First-principles data

With DFT (PBEsol), we obtain for Ge6SiO8 [F-43m] a n at 193 nm of 1.788, a 193 nm extinction coefficient of 1.212, a static refractive index n(0) averaged over directions of 2.165 and a birefringence Δn (ne − no) of 0.000.

Calculations on Na2TiTeO6 [Fm-3m] with DFT (PBEsol) yield a n at 193 nm of 1.552, a 193 nm extinction coefficient of 0.584, a static refractive index n(0) averaged over directions of 2.238 and a birefringence Δn (ne − no) of 0.000.

Calculations on Bi3O4Br [P4/mmm] with DFT (PBEsol) yield a n at 193 nm of 2.049, a 193 nm extinction coefficient of 2.075 and a static refractive index n(0) averaged over directions of 2.620.

With DFT (PBEsol), we obtain for IrAl [P4/mmm] (remark: doubtful: two programs disagree under PBEsol) a n at 193 nm of 2.570 and a 193 nm extinction coefficient of 1.356.

With DFT (PBEsol), we obtain for YLiO2 [R-3m] a n at 193 nm of 2.050, a 193 nm extinction coefficient of 1.289, a static refractive index n(0) averaged over directions of 1.863 and a birefringence Δn (ne − no) of -0.237.

Calculations on KAuO2 [C2/m] with r2SCAN meta-GGA (remark: doubtful: two programs disagree under PBEsol) yield a n at 193 nm of 1.913.

With DFT (PBEsol), we obtain for TlSb2O4Br [P4/mmm] a n at 193 nm of 1.458, a 193 nm extinction coefficient of 1.883 and a static refractive index n(0) averaged over directions of 2.716.